Calculated properties

CoAuSe4 (P21/c) (+2% biaxial strain in the (001) plane) was studied in DFT (LDA), where its near-Fermi-level density of states (DOS, window half-width ≈ 0.4 eV) equals 0.554 states/eV per atom. Within DFT-PBE, Ni (I4/mmm) (remark: doubtful) is found to have a near-Fermi-level density of states (DOS, window half-width ≈ 0.4 eV) of 1.996 states/eV per atom. Hf3Nb5C2N6 (Amm2) was studied in DFT-PBE, where its near-Fermi-level density of states (DOS, window half-width ≈ 0.4 eV) equals 0.355 states/eV per atom. Within DFT (r2SCAN), the tantalum niobium phosphide TaNb$_{2}$P$_{3}$ (P2/m) is found to have a near-Fermi-level density of states (DOS, window half-width ≈ 0.4 eV) of 0.625 states/eV per atom. the niobium tungsten oxide Nb$_{3}$WO$_{8}$ (P2/m) (at a pressure of 20 GPa) was studied in LAK, where its near-Fermi-level density of states (DOS, window half-width ≈ 0.4 eV) equals 0.370 states/eV per atom. ordered Sr$_{0.5}$Ca$_{0.5}$Mg$_{2}$ (P6$_{3}$mc) ((0001)-plane biaxial strain: -4.5%) was studied in DFT-PBEsol, where its near-Fermi-level density of states (DOS, window half-width ≈ 0.4 eV) equals 0.748 states/eV per atom, its ΔE vs. the undeformed cell equals 22.06 meV/atom and its average in-plane stress (tensile positive) equals -2.863 GPa. Within DFT (LDA), Pt$_{2}$Pd$_{2}$GeSi$_{3}$ (Pm) (+3% uniaxial strain parallel to [001]) is found to have a near-Fermi-level density of states (DOS, window half-width ≈ 0.4 eV) of 0.288 states/eV per atom. skutterudite LaRu$_{4}$As$_{12}$ was studied in PW91 (remark: doubtful), where its near-Fermi-level density of states (DOS, window half-width ≈ 0.4 eV) equals 0.258 states/eV per atom. the dysprosium lanthanum ruthenium carbide DyLaRu$_{6}$C$_{4}$ (P6/mmm) (ε$_{biax}$ = +3.6% in the (11$\bar{2}$0) plane, all other strains zero) was studied in DFT-PBE, where its near-Fermi-level density of states (DOS, window half-width ≈ 0.4 eV) equals 0.785 states/eV per atom, its electron spin polarization in an energy window around E$_{F}$ equals -38.93 %, its maximum spin magnetic moment on a single atom equals 4.679 μB and its average in-plane stress (tensile positive) equals 17.32 GPa. Within revPBE+D3(BJ), AlB$_{2}$P$_{3}$ (P$\bar{6}$m2) is found to have a near-Fermi-level density of states (DOS, window half-width ≈ 0.4 eV) of 0.240 states/eV per atom. Within r2SCAN+rVV10, HfTaSSe$_{3}$ (P3m1) is found to have a near-Fermi-level density of states (DOS, window half-width ≈ 0.4 eV) of 0.316 states/eV per atom. Within RPBE, TiHf2VO8 (P2) (remark: doubtful: the average over energy may be far from the value at the Fermi level itself, and can even change the other way) is found to have a near-Fermi-level density of states (DOS, window half-width ≈ 0.4 eV) of 0.266 states/eV per atom and an electron spin polarization in an energy window around E$_{F}$ of 99.22 %. Be$_{12}$Zr intermetallic (I4/mmm) was studied in DFT-PBE, where its near-Fermi-level density of states (DOS, window half-width ≈ 0.4 eV) equals 0.186 states/eV per atom. Fe$_{2}$CoNi intermetallic (Pmm2) ([001], [010] shear strain component = +1.2%) was studied in DFT-PBEsol, where its near-Fermi-level density of states (DOS, window half-width ≈ 0.4 eV) equals 1.132 states/eV per atom, its electron spin polarization in an energy window around E$_{F}$ equals -23.00 %, its maximum spin magnetic moment on a single atom equals 2.464 μB, its ΔE vs. the undeformed cell equals 0.155 meV/atom and its shearing stress (τ) equals 0.384 GPa. Ta3WO8 (Immm) (at 20 GPa) was studied in AM05, where its near-Fermi-level density of states (DOS, window half-width ≈ 0.4 eV) equals 0.394 states/eV per atom. PbGe5 (C2/m) was studied in LAK, where its near-Fermi-level density of states (DOS, window half-width ≈ 0.4 eV) equals 0.155 states/eV per atom. Within GFN1-xTB (tight binding), ordered Si$_{1.5}$Ge$_{0.5}$C (P3m1) (at a pressure of 4 GPa) (remark: doubtful: the average over energy may be far from the value at the Fermi level itself, and can even change the other way) is found to have a near-Fermi-level density of states (DOS, window half-width ≈ 0.4 eV) of 0.289 states/eV per atom. LiFe$_{6}$Ge$_{3}$Si (R3m) (-3.6% uniaxial strain parallel to [0001]) was studied in PW91, where its near-Fermi-level density of states (DOS, window half-width ≈ 0.4 eV) equals 0.777 states/eV per atom, its electron spin polarization in an energy window around E$_{F}$ equals -52.52 % and its maximum spin magnetic moment on a single atom equals 1.617 μB. Within DFT (r2SCAN), YNi4B (P6/mmm) (-1.5% uniaxial strain along [11-20]) is found to have a near-Fermi-level density of states (DOS, window half-width ≈ 0.4 eV) of 0.522 states/eV per atom. hP12-WB$_{2}$ (P6$_{3}$/mmc) ((10$\bar{1}$0)-plane biaxial strain: -0.8%) was studied in rev-vdW-DF2, where its near-Fermi-level density of states (DOS, window half-width ≈ 0.4 eV) equals 0.267 states/eV per atom. Within DFT (LDA), the tantalum tungsten selenide TaWSe$_{4}$ (P$\bar{3}$m1) is found to have a near-Fermi-level density of states (DOS, window half-width ≈ 0.4 eV) of 0.358 states/eV per atom. Within r2SCAN+rVV10, the cobalt nickel silicide CoNiSi$_{4}$ (R$\bar{3}$m) ((0001)-plane biaxial strain: -0.8%) is found to have a near-Fermi-level density of states (DOS, window half-width ≈ 0.4 eV) of 0.171 states/eV per atom. the platinum palladium nickel silicide PtPd$_{2}$Ni$_{5}$Si$_{8}$ (Pm) was studied in DFT-PBEsol, where its near-Fermi-level density of states (DOS, window half-width ≈ 0.4 eV) equals 0.276 states/eV per atom. Co$_{6}$TiSiGe$_{5}$ (P6mm) (at a pressure of 15 GPa) was studied in DFT-PBEsol, where its near-Fermi-level density of states (DOS, window half-width ≈ 0.4 eV) equals 0.702 states/eV per atom, its electron spin polarization in an energy window around E$_{F}$ equals -0.62 % and its maximum spin magnetic moment on a single atom equals 0.192 μB.